When the Mg_i defect in zinc-blende BAs (in the q = +2 charge state) is calculated with r²SCAN, the distance from Mg to B (the 4 nearest B) is 2.18 Å, the stretching force constant between Mg and B (the 4 nearest B) is 6.5 eV/Å², the distance from Mg to As (the 6 nearest As) is 2.52 Å and the stretching force constant between Mg and As (the 6 nearest As) is 5.5 eV/Å².
When the aqueous conversion of [TiCl2(H2O)4]²⁺ (octahedral, singlet) to [TiCl2(H2O)5]²⁺ (capped trigonal prismatic, singlet) (stoichiometry completed with H₂O(l)) is calculated with ωB97M-V/SMD//B3LYP-D4 with 12 explicit outer waters and a learned potential's vibrations (remark: not checked against measurements; unsure by about 10 kJ/mol), the standard Gibbs energy change at 25 °C is 15.0 kJ/mol.
We ran r²SCAN with HSE06 band edges on the P_Si defect in alpha-Si3N4 in P31c, No. 159 (Wyckoff position 6c, coordinated by 4 N at an average distance of 1.73 Å) (remark: this method missed its lab check on levels) and found that its zero phonon line (hole capture at charge -1) is 3.92 eV, its relaxation energy (hole capture at charge -1) is 2.25 eV, its mean phonon energy (hole capture at charge -1) is 54 meV, its lower bound on the Huang Rhys factor (hole capture at charge -1) is 41.2, its classical barrier to nonradiative capture (hole capture at charge -1) is 0.31 eV and its emission width at 300 K (hole capture at charge -1) is 0.93 eV.
When GaEt3 adsorbed on bare TiN(100) (undissociated, 0.86 molecules/nm²) is calculated with r²SCAN+rVV10 (remark: this method missed its lab check), the adsorption energy (negative if bound) is -1.73 eV.
We ran PBEsol + Boltzmann transport on Al-terminated CsCl-type RuAl(100) with one adsorbed H atom per cell (142 Å² surface cell) (remark: the same calculation in r2SCAN missed its lab check on pure metals; a wider cell would probably scatter more) and found that its diffuseness 1 - p of electron scattering (share of drift momentum lost, 0 if specular) is 0.035, its added resistivity times thickness per surface of a thick film is 0.30 μΩ cm nm, its diffuse-scattering cross-section per defect is 3.1 Å² and its rise in resistivity times thickness over the clean surface's, scaled to one defect per nm² is 0.26 μΩ cm nm.
When reacted tricarbonyl(2,3-dimethylbutadiene)ruthenium (split into C8H10O2Ru (on Ru) and CO (on Ru)) on pristine ruthenium (0001) substrate (adsorbate coverage of 0.99 per nm²) is calculated with r²SCAN on r²SCAN+rVV10 geometries (remark: other products may be lower), the work function with the adsorbate is 4.48 eV.
When L10 MgIn (single-crystalline, (110) top surface, in-plane current with I ⟂ [001], specularity parameter p = 0 at all surfaces) is calculated with r²SCAN + a Boltzmann size-effect model (remark: not checked against measurements; its bulk resistivity comes from a calculation that missed its lab check), the thin-film resistivity at 295 K (5 nm thick) is 16.2 μΩ cm, the thin-film resistivity at 295 K (10 nm thick) is 11.0 μΩ cm and the thin-film resistivity at 295 K (20 nm thick) is 8.01 μΩ cm.
When a Ga atom (with a share of the trapped electrons; neighbours O at 1.88, 1.90 and 1.92 Å; nearest metal Ga at 2.65 Å; 3.6 Å from the defect) at an O vacancy holding one H (charge -1; as H on metal; the missing O was bonded to 1 In and 2 Zn; nearest metals Zn at 1.9 Å, In at 2.2 Å, Zn at 2.4 Å, Ga at 3.0 Å and Zn at 3.5 Å) in amorphous InGaZnO4 is calculated with r²SCAN ΔSCF (remark: not checked against measurements; a learned potential made the glass; metals trap two of the electrons, and in HSE06 such forms are almost never as stable as charge +1; without the cell's charged background, about 0.2 eV higher per unit of positive charge), the core-level Ga 2p binding-energy shift (relative to its element's mean in the defect-free film) is -0.71 eV.
When the metal atom (of those within 4 Å) whose 1s level changes most at an O vacancy (charge +2) in amorphous mixed oxide of indium, gallium and zinc in the atomic proportions 4:2:3 is calculated with HSE06 on r²SCAN geometries (remark: such values missed their lab check; a learned potential made the glass; some sites aren't minima in HSE06; some sites include a lasting rearrangement of the glass), the size of the quadrupole coupling C_Q of ⁶⁷Zn (mean over 11 sites where that is Zn) is 36.1 MHz, the size of the quadrupole coupling C_Q of ⁶⁷Zn (lowest of 11 sites where that is Zn) is 12.6 MHz, the size of the quadrupole coupling C_Q of ⁶⁷Zn (highest of 11 sites where that is Zn) is 60.0 MHz, the scatter (1σ) of the size of the quadrupole coupling C_Q of ⁶⁷Zn (over 11 sites where that is Zn) is 15.3 MHz, the size of the quadrupole coupling C_Q of ⁶⁷Zn (mean over the 3 sites where it's bonded to 3 O) is 54.8 MHz and the size of the quadrupole coupling C_Q of ⁶⁷Zn (mean over the 8 sites where it's bonded to 4 O) is 29.1 MHz.
We ran ωB97M-V//ωB97X-D3(BJ) on the gas-phase dissociation NHBr2 → NHBr + Br (remark: not checked against measurements) and found that its bond dissociation energy at 0 K is 1.58 eV.
When an adsorbate layer of CH3O on Si-terminated C54-type TiSi2(111) (in-plane cell area 1.36 nm²) is calculated with rev-vdW-DF2 (remark: the surface itself rearranges; may be far too high, as forms that rebuild the surface were set aside), the work function (11.7 per nm²) is 2.70 eV and the mean Bader charge per adsorbate (11.7 per nm²) is -0.83 e.
We ran BEEF-vdW on rev-vdW-DF2 geometries on an ordered monolayer of the thiol C4H10S (R-SH → RS* + H*, R = butyl, H* on a surface anion) on bare rutile SnO2(110) (remark: this kind of calculation missed its lab check; sensitive to the slab's thickness; at one density or more, the slab's gap closes, so charge may pass between its sides) and found that its packing density with the lowest energy per molecule (out of 2.33, 3.11 and 4.66) is 2.33 molecules/nm².
When Pd on Se's site in free-standing monolayer 2H-MoSe2 is calculated with r²SCAN+rVV10 (remark: such values missed their lab check), the transition level above valence band (0/-1) is 1.61 eV, the transition level below conduction band (0/-1) is -0.04 eV and the transition level relative to the vacuum level (0/-1) is -3.97 eV.
We ran r²SCAN on oxygen vacancy in amorphous In–Ga–O (In:Ga = 1:5) (structure 3, 180 atoms per cell, EF = EC, μ = ½E(O2)) (remark: a learned potential made the glass; not checked against measurements; corrected for the glass's own relaxation) and found that its lowest formation energy plus long-range migration barrier (charge +2) is 4.07 eV.
When the asymmetric 46.4° grain boundary (12 -11 5)/(16 -3 -5) (Σ29) in fluorite CoSi2 is calculated with r²SCAN (remark: a lower structure may exist), the excess volume per area is 0.13 Å, the shortest Si-Si distance is 2.33 Å, the shortest Si-Co distance is 2.14 Å and the shortest Co-Co distance is 2.36 Å.
We ran B3LYP-D4/C-PCM on the first TS along the Si-N cleavage path for attack of HF on the silicon nitride model cluster Si(NH2)F2-NHSiH3 (solvent: water) (3 further explicit waters, etchant at 1 mol/L, associative path; at this point: Si-F forms and 4 H transfers) and found that its Si-N distance (bond to the leaving group) is 1.698 Å, its magnitude of the imaginary frequency is 169 cm-1, its Si-F distance (forming bond) is 2.369 Å and its angle between the forming bond and the bond to the leaving group is 80 degrees.
We ran ωB97X-D3(BJ) on gaseous TiOI2⁻ (doublet, anion of: diiodooxotitanium) and found that its zero-point energy is 0.113 eV.
We ran CCSD(T)//ωB97X-D3(BJ) on electron-impact ion-pair formation from gas-phase WOS giving WS⁺ and O⁻ (remark: not checked against measurements; some of this molecule's thresholds have a large triples correction; a ground state's spin is unsure) and found that its thermochemical threshold energy at 0 K is 13.11 eV.
We ran LAK on LiIrAl2 in Fm-3m, No. 225 (DFT-r2SCAN optimised crystal structure) and found that its product ρλ of resistivity and mean free path (constant mean free path) is 8.45 ×10⁻¹⁶ Ω m².
We ran optB86b-vdW on r²SCAN geometries on Cu_i migration in HfB2 in P6/mmm, No. 191 (remark: not checked against measurements; may not be converged with the cell's size) and found that its solution energy at the highest saddle (against bulk Cu) is 9.81 eV.
When TaBr5* dissociation to TaBr4* + Br* over ε-TaN(10-11) with N termination is calculated with harmonic transition-state theory on r²SCAN+rVV10//rev-vdW-DF2 (remark: the same calculation in rev-vdW-DF2 missed its lab check on barriers; it probably has a faster way to split; a reactant or product has no intact minimum), the log10 of the backward rate constant in s⁻¹ (300 °C, per site at unit coverages) is -6.3.
When the gas-phase dissociative ionization e⁻ + nPrOH → CH3CH2CH2O⁺ (rearranged) + H + 2 e⁻ (parent molecule: 1-propanol) is calculated with PBE0-D3(BJ)//ωB97X-D3(BJ), the thermochemical threshold energy at 0 K is 10.37 eV.
We ran r²SCAN on a nearest-neighbor Sn_Si–Cu_i pair in quartz (SiO2) in P3_221, No. 154 (charge +1, atom: Cu with 2 O at 1.89 to 1.92 Å, part of the defect) and found that its Bader charge of Cu (ground state) is 0.71 e.
We ran ωB97X-D3(BJ) on the gas-phase insertion HfI4 + SiH2 → Hf(SiH2I)I3 (remark: the bond is only partly broken in the product) and found that its Hf-I distance (broken bond, in the product) is 2.91 Å, its Hf-I Mayer bond order (broken bond, in the product) is 0.55, its Hf-Si distance (new bond in the product) is 2.65 Å, its Hf-Si Mayer bond order (new bond in the product) is 0.84, its Si-I distance (new bond in the product) is 2.53 Å and its Si-I Mayer bond order (new bond in the product) is 0.88.
When the reaction GeCl4(g) + H* → GeCl3* + HCl(g) (exchange with a surface group; the two bonds swap partners) at a surface Si atom on Si(110) covered with adsorbed hydrogen (in-plane supercell area of 1.25 nm²) is calculated with HSE06-D3(BJ)//r²SCAN+rVV10 (remark: not checked against measurements), the adsorption energy before reaction (negative if bound) is -0.44 eV, the reaction energy (from the separated reactants to the separated products) is -0.20 eV, the reaction energy (from the separated reactants to the adsorbed products, before desorption) is -0.46 eV and the desorption energy of the gaseous product is 0.26 eV.
We ran r²SCAN on a Ga atom (neighbours O at 1.89, 1.91, 2.03 and 2.06 Å; H at 1.52 Å; nearest metal Ga at 2.84 Å; 1.52 Å from the defect) at an O vacancy holding one H (charge -1; as H on metal; the missing O was bonded to 3 Ga; nearest metals Ga at 1.6 Å, Ga at 1.6 Å, Ga at 2.1 Å, Ga at 3.3 Å and Ga at 3.4 Å) in glassy Ga2O3 (remark: such values missed their lab check; a learned potential made the glass; metals trap two of the electrons, and in HSE06 such forms are almost never as stable as charge +1) and found that its quadrupole coupling C_Q of ⁷¹Ga is -36.7 MHz and its field-gradient asymmetry η is 0.19.
We ran r²SCAN+rVV10 on ZrO2 (Pca2₁) doped with Ce at 6.25% of the cation sublattice (lattice-matched to the polar phase's (001) plane under -3% biaxial strain, own minimum-energy orientation, cation disorder from a single Zr30Ce2O64 SQS) and found that its mean Bader charge of Ce is 2.41 e, its mean Bader charge of Zr is 2.69 e and its mean Bader charge of O is -1.33 e.
When TiCl4 on mono-H-terminated Ge(100)-(2×1), both dimer atoms carrying one H each (undissociated, 0.78 molecules/nm²) is calculated with RPA+rSE@PBEsol//r²SCAN+rVV10 (remark: not checked against measurements), the adsorption energy (negative if bound) is -0.59 eV.
We ran HSE06-D3(BJ)//r²SCAN+rVV10 on isopropoxodimethylaluminium adsorbed on a full inhibitor layer of aniline (bound by aniline + OH* → C6H6N* + H2O; 4.5 per nm²) on amorphous Al2O3 with 7.2 OH/nm² (A = 1.11 nm² per cell) (remark: not checked against measurements; one patch of a glass that a learned potential made; the slab has a lower form) and found that its molecular adsorption energy (negative if bound) is -0.56 eV.
When MoCl5 adsorbed on a full inhibitor layer of (dimethylamino)trimethylsilane (bound by SiMe3(NMe2) + H* → SiC3H9* + C2H7N; 3.0 per nm²), less one molecule per cell, on hydroxylated m-ZrO2(-111), bridging OH coverage 4.5 nm⁻² (A = 1.33 nm² per cell) is calculated with transition-state theory on r²SCAN+rVV10 (remark: not checked against measurements; with estimated vibrations), the Arrhenius activation energy of molecular desorption (400 °C) is 1.83 eV, the log10 of the prefactor of molecular desorption in s⁻¹ (400 °C) is 17.8, the log10 of the rate constant of molecular desorption in s⁻¹ (250 °C) is 0.1, the log10 of the rate constant of molecular desorption in s⁻¹ (400 °C) is 4.1 and the log10 of the rate constant of molecular desorption in s⁻¹ (550 °C) is 6.6.
We ran LDA on FE o-phase HfO2 (Pca2_1) containing clusters of adjacent substitutional Al atoms (12.5% of cations) and compensating O vacancies (3.12% of O sites) (no external stress, supercell composition Hf28Al4O62) (remark: not checked against measurements) and found that its mean optical permittivity is 4.91.
We ran r²SCAN on the (001) facet of NiSi in Pnma, No. 62 (MnP-type structure, axes b < a < c, 16.7 Å slab, relaxed in the 1×1 cell, cut between atomic planes 0.93 Å apart, with Si outermost on both sides, for the Ni atom 0.48 Å below the outermost atom) and found that its outward displacement from the bulk site is -0.08 Å, its lateral displacement from the bulk site is 0.06 Å, its Bader charge is -0.61 e and its shortest Ni-Si distance is 2.266 Å.